Computed values

| Formula | Symmetry | Case | Method | Result |
|---|---|---|---|---|
| monoclinic hafnia | P2₁/c | Br_O, charge 0, spin 1/2, on the O site with 3 Hf at a mean 2.08 Å, about C1 symmetry, nucleus: Br with 3 Hf at 2.49 to 2.68 Å and 4 O at 2.60 to 2.84 Å, part of the defect, 2.49 Å from the atom with the most spin | HSE06 hybrid DFT | quadrupole coupling eQVzz/h of ⁷⁹Br -85.4 MHz; field-gradient asymmetry η 0.75; net spin on the atom (in its Voronoi cell) 0.014 electrons; net p spin on the atom (in its PAW sphere) -0.004 electrons; net d spin on the atom (in its PAW sphere) 0.004 electrons |
| bixbyite indium(III) oxide | Ia3̄ | Br_O, charge +2, spin 1/2, about C1 symmetry, nucleus: Br with 1 O at 2.36 Å and 4 In at 2.48 to 2.97 Å, part of the defect, 2.36 Å from the atom with the most spin | HSE06 hybrid DFT | quadrupole coupling eQVzz/h of ⁷⁹Br 180 MHz; field-gradient asymmetry η 0.11; net spin on the atom (in its Voronoi cell) 0.215 electrons; net s spin on the atom (in its PAW sphere) 0.012 electrons; net p spin on the atom (in its PAW sphere) 0.163 electrons; net d spin on the atom (in its PAW sphere) 0.004 electrons |